When a (100) slab of Mg$_2$CdZn$_2$Se$_5$ (Imm2) (Mg$_2$CdZn$_2$Se$_5$ termination above Mg$_2$CdZn$_2$Se$_5$, from the bulk band edges) is calculated with HSE, the conduction band minimum below the vacuum level is 3.77 eV.
We ran r²SCAN on MgNi$_2$O$_4$ (I4$_1$/a) and found that its heat of formation is -1.62 eV atom⁻¹.
When a random alloy of Cu2ZnGe0.75Sn0.25S4 (I-42m) is calculated with r²SCAN, the volume per atom is 18.8 Å³/atom.
We ran r2SCAN with HSE06 band edges on Bi vacancy in BiRhO3 (Pnma) (remark: further charges may be stable) and found that its (2−/3−) defect level above the top of the valence band is 0.08 eV and its (2−/3−) defect level below the bottom of the conduction band is 1.63 eV.
When the $\mathrm{N_{O}}$ defect in Y$_6$TeO$_{12}$ (R$\bar{3}$) (site 18f at 0.04 0.18 0.89) is calculated with r2SCAN with HSE06 band edges, the (+/0) defect level above the top of the valence band is 1.10 eV, the donor ionization energy (+/0) is 3.65 eV, the acceptor ionization energy (0/−) is 2.04 eV and the (0/−) defect level below the bottom of the conduction band is 2.70 eV.
We ran r2SCAN with HSE06 band edges on C on P's site in CdZnSi2P4 (I-4) (in the growth that favours it most) (remark: further charges may be stable) and found that its formation energy with the Fermi level at midgap is 1.85 eV.
When the (011) surface of TaVO5 (Pnma) (ending in O over half a plane of O and V, from the bulk band edges) is calculated with r²SCAN, the ionisation energy is 9.39 eV.
When the $\mathrm{Si_{P}}$ defect in SrCaP$_2$ (P$\bar{6}$2m) (site 2e at 0 0 0.19) is calculated with r2SCAN+rVV10 with HSE06 band edges, the ZPL energy for hole capture by the -1 charge state is 0.61 eV, the relaxation energy for hole capture in charge state -1 is 0.22 eV, the mean phonon energy of the q → q + 1 hole-capture transition with q = -1 is 31 meV, the HR factor S, lower limit (h⁺ capture, charge state -1) is 7.2, the classical energy barrier for hole capture by multiphonon emission at charge -1 is 0.17 eV and the vertical emission energy for radiative hole capture by the -1 state is 0.39 eV.
We ran r2SCAN+rVV10 on a random solid solution of CuIn$_x$Al$_{1-x}$Te$_2$ (x = 0.65) (I$\bar{4}$2d) and found that its volume per atom is 28.8 Å³/atom.
We ran r2SCAN+rVV10 on a (010) slab of KSrPS$_4$ (Pnma) (a half-occupied layer of S termination above KSrPS$_2$) and found that its outward displacement of the outermost S atoms relative to the slab centre is -0.09 Å.
We ran HSE on the (010) surface of ScVO4 (Cmcm) (ending in half a plane of Sc over 2 O, from the bulk band edges) and found that its ionisation energy is 9.68 eV.
When B on N's site in h-BN (P63/mmc) is calculated with HSE (remark: B_N(+1) may not be converged; shallow levels aren't counted), the highest thermodynamically stable charge state is 1 e.
When the $\mathrm{C_{N}}$ defect in Ca$_3$Ga$_2$N$_4$ (C2/c) (site 8f at 0.12 0.33 0.02) is calculated with r2SCAN with HSE06 band edges, the unpaired electron count at charge 0 is 1 and the unpaired electron count at charge -1 is 0.00.
When the $\mathrm{Zn_{Mg}}$ defect in MgZnTe$_2$ (P$\bar{4}$m2) (in the growth that favours it most) is calculated with r2SCAN+rVV10 with HSE06 band edges, the formation energy with the Fermi level at midgap is -0.01 eV.
When a (010) slab of MnGa$_2$F$_6$ (C2/c) (2 F termination above 2 F, from the bulk band edges) is calculated with HSE, the ionisation energy is 9.27 eV.
We ran r2SCAN with HSE06 band edges on the $\mathrm{Li_{Zn}}$ defect in Sr$_2$ZnO$_3$ (Pnma) (in the growth that favours it most) and found that its defect formation energy ΔH$_D$,q (q = +1, E$_F$ = E$_V$) is 0.90 eV, its defect formation energy ΔH$_D$,q (q = 0, E$_F$ = E$_V$) is 0.94 eV and its defect formation energy ΔH$_D$,q (q = -1, E$_F$ = E$_V$) is 1.93 eV.
We ran r²SCAN on a (110) slab of Na$_2$LiGaAs$_2$ (Cmce) (Na termination above As and Li, from the bulk band edges) and found that its ionisation energy is 4.10 eV.
When interstitial H in La3AgSiS7 (P63) is calculated with HSE, the (+/−) defect level above the top of the valence band is 1.65 eV and the (+/−) defect level below the bottom of the conduction band is 1.15 eV.
We ran r²SCAN on a random solid solution of Zn$_x$Sn$_{1-x}$S (x = 0.756) (F$\bar{4}$3m) (remark: The cell didn't keep the structure that is given, since its atoms moved up to 1.7 Å from their sites, so its values are those of a distorted form) and found that its ⟨Zn–S⟩ bond length is 2.36 Å and its ⟨Sn–S⟩ bond length is 2.77 Å.
We ran r²SCAN on vacancy-assisted diffusion of substitutional S on N sites in AlN (aluminum nitride) (+2 charge state) (remark: The guest and the vacancy have formal charges of one sign, so they may repel, and be kept together only by the definition; this method missed its lab check) and found that its migration energy barrier E$_m$ within the (0 0 1) plane is 4.79 eV.
When F on Se's site in YMgAlSe4 (Imma) (site 8h at 0 0.01 0.75, in the growth that favours it most) is calculated with r2SCAN+rVV10 with HSE06 band edges, the defect formation energy ΔH$_D$,q (q = +1, E$_F$ = E$_V$) is -0.53 eV and the defect formation energy ΔH$_D$,q (q = 0, E$_F$ = E$_V$) is 0.85 eV.
When a (10$\bar{1}$2) slab of 6H-barium titanate (2 O termination above BaO (out of Ba$_4$O$_4$), Ti and O, from the bulk band edges) is calculated with r²SCAN, the conduction band minimum below the vacuum level is 3.67 eV. When BaTiO3 (phase not stated) is measured, the electron affinity is 3.82 eV (conduction band minimum relative to vacuum).
When a (11$\bar{1}$) slab of Sr$_3$Si$_2$As$_4$ (C2/c) (SrAs termination above Sr) is calculated with r2SCAN+rVV10, the γ$_{surf}$ is 0.89 J m-2.
We ran PBE0 on Si vacancy in Si2N2O (Cmc21) (remark: the host may rearrange around v_Si(-2); v_Si(-3) may not be converged; v_Si can rearrange into a lower defect) and found that its (2−/3−) defect level above the top of the valence band is 4.19 eV.